DFT results

crystal  system  theory  remark  result
gas-phase reaction ZnCl(NEt2) → ZnHCl + EtN=CHMe  -  PBE0-D3(BJ)  not checked against measurements  activation enthalpy at 298 K (one step) 174.1 kJ/mol; activation entropy at 298 K and 1 bar (one step) 1 J/(mol K)
gas-phase reaction Ni(dmap)2 + H2 → NiH(dmap) + Hdmap  dmap: 1-dimethylamino-2-propoxo  PBE0-D3(BJ)  not checked against measurements; the saddle lies below the separated products; a ground state's spin is unsure; the products need a change of spin; oxidative addition wasn't searched  activation enthalpy at 298 K (one step, from separated reactants) 107.4 kJ/mol; activation entropy at 298 K and 1 bar (one step, from separated reactants) -110 J/(mol K)
gas-phase reaction TiI4 + H2S → TiI3(SH) + HI  -  ωB97M-V//PBE0-D3(BJ)  not checked against measurements; the barrier from the reactants' complex may be much higher  activation enthalpy at 298 K (one step, from separated reactants) 89.9 kJ/mol; Gibbs energy of activation at 298 K and 1 bar (one step, from separated reactants) 129 kJ/mol; Gibbs energy of activation at 500 K and 1 bar (one step, from separated reactants) 155 kJ/mol; Gibbs energy of activation at 700 K and 1 bar (one step, from separated reactants) 181 kJ/mol
gas-phase reaction MoO2Br2 + SiH3OH → MoO2(OSiH3)Br + HBr  second reactant: a molecular model of a lone silanol, in its smallest model; surface modeled: silica  PW6B95-D3(BJ)//ωB97X-D3(BJ)  not checked against measurements  activation enthalpy at 298 K (from separated reactants, singlet path) 40.3 kJ/mol
the gas-phase reaction In(OiPr) → In(OH) + propene  -  r2SCAN-D4//PBE0-D3(BJ)  not checked against measurements  activation enthalpy at 298 K (one step) 246.5 kJ/mol
gas-phase reaction BiH2(NEtMe) → BiH + HNEtMe  -  ωB97M-V//PBE0-D3(BJ)  not checked against measurements; the products need a change of spin  activation enthalpy at 298 K (one step) 138.0 kJ/mol; Gibbs energy of activation at 298 K and 1 bar (one step) 139 kJ/mol; Gibbs energy of activation at 500 K and 1 bar (one step) 140 kJ/mol; Gibbs energy of activation at 700 K and 1 bar (one step) 141 kJ/mol
gas-phase reaction AlI3 + H2O → AlI2(OH) + HI  -  ωB97M(2)//PBE0-D3(BJ)  not checked against measurements; the saddle lies below the separated products; the reactants first form a complex; the barrier from the reactants' complex may be much higher  activation enthalpy at 298 K (one step, from separated reactants) -1.6 kJ/mol
gas-phase reaction Ru(C2H5)Cp(CO)2 + cyclo[OSiH2OSiH2OSiH2] → Ru(OSiH2OSiH2OSiH2CH2CH3)Cp(CO)2  second reactant: a molecular model of a siloxane ring of three Si; surface modeled: silica  PW6B95-D3(BJ)//ωB97X-D3(BJ)  not checked against measurements; part of the path wasn't followed, so the barrier may be higher  activation enthalpy at 298 K (from separated reactants, singlet path) 230.8 kJ/mol
gas-phase reaction PEt3 + HF → PEt2F + C2H6  -  r2SCAN-D4//PBE0-D3(BJ)  not checked against measurements; the barrier from the reactants' complex may be much higher  activation enthalpy at 298 K (one step, from separated reactants) 220.7 kJ/mol
gas-phase reaction GaMe2(OiPr) + HF → GaMeF(OiPr) + CH4  -  ωB97M(2)//PBE0-D3(BJ)  not checked against measurements; the barrier from the reactants' complex may be much higher  activation enthalpy at 298 K (one step, from separated reactants) 35.9 kJ/mol
gas-phase abstraction Ru(CH2CHCHCH2)(PhEt) + Cl → Ru(cyclo[C(CHCH3)CHCHCHCHCH])(CH2CHCHCH2) + HCl  PhEt: ethylbenzene  ωB97M-V//ωB97X-D3(BJ)  this method missed its lab check on activation energies  activation enthalpy at 298 K (from separated reactants, doublet path) -52.7 kJ/mol
silyl-transfer reaction B(CH3)3 + Si2H6 → CH3B(CH3)SiH3 + SiH3CH3 in the gas phase  -  ωB97M-V//ωB97X-D3(BJ)  not checked against measurements  activation enthalpy at 298 K (from separated reactants, singlet path) 157.1 kJ/mol
the gas-phase silylation VOCl3 + SiH4 → VO(SiH3)Cl2 + HCl  -  CCSD(T)//ωB97X-D3(BJ)  not checked against measurements; its basis overbinds saddles with such heavy atoms, so the barrier is probably too low  activation enthalpy at 298 K (from separated reactants, singlet path) 153.3 kJ/mol
gas-phase reaction TiCp(NMe2)3 + HF → TiCpF(NMe2)2 + HNMe2  -  PBE0-D3(BJ)  not checked against measurements; the reactants first form a complex; the barrier from the reactants' complex may be much higher  activation enthalpy at 298 K (one step, from separated reactants) -33.6 kJ/mol; activation entropy at 298 K and 1 bar (one step, from separated reactants) -171 J/(mol K)
gas-phase reaction Hf(NMe2)(OMe)3 → HfH(OMe)3 + MeN=CH2  -  r2SCAN-D4//PBE0-D3(BJ)  not checked against measurements; the saddle lies below the separated products  activation enthalpy at 298 K (one step) 168.1 kJ/mol
gas-phase reaction La(iPrCp)3 + HF → La(iPrCp)2F + iPrCpH  -  ωB97M-V//PBE0-D3(BJ)  not checked against measurements; the saddle lies below the separated products; the reactants first form a complex; the barrier from the reactants' complex may be much higher  activation enthalpy at 298 K (one step, from separated reactants) -17.5 kJ/mol; Gibbs energy of activation at 298 K and 1 bar (one step, from separated reactants) 24 kJ/mol; Gibbs energy of activation at 500 K and 1 bar (one step, from separated reactants) 54 kJ/mol; Gibbs energy of activation at 700 K and 1 bar (one step, from separated reactants) 84 kJ/mol